| Crystal | Symmetry | Case | Theory | Result |
|---|---|---|---|---|
| (321) AuBa2As surface | Fm-3m, #225 | - | r²SCAN | surface energy 0.54 J/m2 |
| (110) Ca3NTe surface | Pm-3m, #221 | - | r²SCAN | work function 2.65 eV |
| RbY3Hf2O9 | P21/m | - | r2SCAN+rVV10 | volume 14.0 Å³/atom |
| Sr2Li2IF5 | P4/nmm, #129 | - | HSE06 | computed least direct gap 5.28 eV |
| Zn3MgO4 | I-42m, #121 | - | the study of doping limits (r2SCAN+rVV10, against HSE06's band edges) | p-type doping limit above the valence-band top -0.03 eV; n-type doping limit below the conduction-band bottom -1.65 eV |
| MgSiP2 | Pna21 | - | r2SCAN+rVV10 | formation energy -0.51 eV/atom |
| Re2B3 | P63/mmc | - | r²SCAN | bulk modulus 359 GPa |
| Nb2ScC2 | R-3m, #166 | - | r²SCAN | volume 13.6 Å³/atom |
| MnSr3Ge2O9 | P-3m1, #164 | - | r²SCAN | formation energy -2.49 eV/atom |
| (021) BiCs3S4 surface | Pnma, #62 | - | r²SCAN | surface energy 0.15 J/m2 |
| AuTaTiN | P-3m1, #164 | - | r²SCAN | mean linear thermal expansion at 300 K in the full quasi-harmonic approximation by r2SCAN 9.8 10⁻⁶/K; share of the positive part of the expansion at 300 K that modes with a negative Grüneisen parameter cancel, by r2SCAN 0.00 %; lowest thermal expansion in any direction at 300 K by r2SCAN 8.9 10⁻⁶/K; highest thermal expansion in any direction at 300 K by r2SCAN 9.2 10⁻⁶/K |
| PtTa2C2 | I4/mmm, #139 | - | GGA-PBEsol | bulk modulus 298 GPa |
| Na4CuCl5 | C2/m | - | r²SCAN | formation energy -1.76 eV/atom |
| Cs3VO5 | P212121, #19 | - | the study of doping limits (r2SCAN, against HSE06's band edges) | n-type doping limit below the conduction-band bottom 3.03 eV |
| Ga3F8 | I4/mmm, #139 | neutral gallium vacancy defect | r²SCAN | change of the net moment by a vacancy 1 μB |
| BaSc3S4 | R-3m | (01-18) surface | r²SCAN | work function 2.23 eV |
| AlCuLiBS4 | Pc, #7 | - | DD-RSH-CAM with spin-orbit coupling | computed band gap 4.36 eV |
| TiCs2S3 | Cmcm, #63 | - | HSE06 | computed least direct gap 2.23 eV; computed band gap with spin-orbit coupling 2.23 eV |
| Al7Ru8Ta2Ti | Cmmm, #65 | - | r²SCAN | volume 14.1 Å³/atom |
| H9O49PbFe5S12 | P1, #1 | - | r2SCAN+U+rVV10 | bulk modulus 25 GPa |
| molybdenum disulfide (MoS2) | P-62c, #190 | (0001) slab | r2SCAN+rVV10 | surface energy 0.16 J/m2 |
| Sr4Ga6O14 | R3m, #160 | - | HSE06 | volume 17.0 Å³/atom |
| vanadium pentoxide (V2O5) | C2/m, #12 | (100) slab | r2SCAN+U+rVV10 | surface energy 0.34 J/m2 |
| (101) tetragonal tungsten disilicide surface | - | - | r²SCAN | surface energy 2.27 J/m2 |